Y7C2NI12 (P-1) by r2SCAN with spin–orbit coupling => valence spin splitting 0.00 meV, valence spin splitting coefficient α 0.00 eV Å, conduction spin splitting 0.00 meV, conduction spin splitting coefficient α 0.00 eV Å